DFT results

According to r2SCAN, CuGeTeO6 (C2/c, no. 15) has a slope of Eg versus pressure of -27.5 meV/GPa, a computed slope of Eg versus the natural logarithm of volume of 3.16 eV, a computed logarithmic volume derivative of the minimum direct bandgap of 3.00 eV, a fractional change in magnetic moment per fractional change in volume of -0.05 and a K of 115 GPa. At the r2SCAN level, YAgF4 (P4/mmm) shows a slope of Eg versus pressure of -1.0 meV/GPa, a computed slope of Eg versus the natural logarithm of volume of 0.09 eV, a computed logarithmic volume derivative of the minimum direct bandgap of 0.21 eV and a K of 87.0 GPa.